First-principles data

1. Cd<sub>3</sub>ZnSeTe<sub>3</sub> (space group R3m, no. 160), -0.75% biaxial strain in the (10-10) plane: HSE06 hybrid DFT calculated band gap 1.27 eV
2. HgCd<sub>4</sub>STe<sub>4</sub> (space group R3m, no. 160): GAM lowest optical phonon at the zone centre (negative if imaginary) 18.34 cm⁻¹
3. Ba<sub>2</sub>LaTaO<sub>6</sub> (space group I4/m, no. 87): r2SCAN meta-GGA lowest optical phonon at the zone centre (negative if imaginary) -43.82 cm⁻¹
4. Co<sub>2</sub>Fe (space group C2/c, no. 15), +1.2% uniaxial strain along [010]: DFT (PBEsol) lowest optical phonon at the zone centre (negative if imaginary) 87.18 cm⁻¹